Calculated properties

formula  space group  case  functional  result
hexagonal Nb3CN2  P-6m2  Vac_N (q = 0), 24-atom cell  DFT (PBEsol)  N(E) within ~0.4 eV of EF 0.369 states/eV per atom
PtSeTe  P3m1  neutral Pt-on-Te antisite, 27-atom cell  AM05  N(E) within ~0.4 eV of EF 0.334 states/eV per atom
tetragonal InPt5P  P4/mmm  O_i (q = 0), 28-atom cell  WC  N(E) within ~0.4 eV of EF 0.321 states/eV per atom
orthorhombic OsB2  Pmmn  Mo substituting for Os, 1 in 8  DFT (PBEsol)  N(E) within ~0.4 eV of EF 0.197 states/eV per atom
TaNbN2  Pmm2  -  r2SCAN meta-GGA  N(E) within ~0.4 eV of EF 0.067 states/eV per atom
trigonal NiCo2Si6  P-3m1  -  PW91  N(E) within ~0.4 eV of EF 0.226 states/eV per atom
B2 AlSc  Pm-3m  Ta_Sc, 1 in 16  LDA (VWN)  N(E) within ~0.4 eV of EF 0.574 states/eV per atom
Fe7Mo6  R-3m  V substituting for Mo (15-fold site), 16.7% V  DFT (PBE)  N(E) within ~0.4 eV of EF 1.142 states/eV per atom; spin polarization near EF -5.96 %; total spin magnetic moment of the cell 6.054 μ_B; highest spin moment of any atom 1.073 μ_B